1. Ga dangling bond (back-bonds to two As and one O) near Al₂O₃ on In₀.₅Ga₀.₅As(001) with a cation-terminated surface, 0.3 Å into the In0.5Ga0.5As from interface 2, the lower cation-terminated (001) face of In0.5Ga0.5As against Al2O3: HSE06 (remark: one site in one model; one charge is only metastable; its depth differs with its charge; this method failed its lab check on Si and SiC) energy of the +1/-1 transition level relative to the valence-band edge of In₀.₅Ga₀.₅As 1.04 eV, trap depth below the In₀.₅Ga₀.₅As conduction band edge, +1/-1 transition -0.52 eV, ε(+1/-1) − E_VBM, a-Al₂O₃ 2.97 eV, E_C − E_t (+1/-1, a-Al₂O₃) 2.47 eV, energy of the 0/-1 transition level relative to the valence-band edge of In₀.₅Ga₀.₅As 0.91 eV, trap depth below the In₀.₅Ga₀.₅As conduction band edge, 0/-1 transition -0.39 eV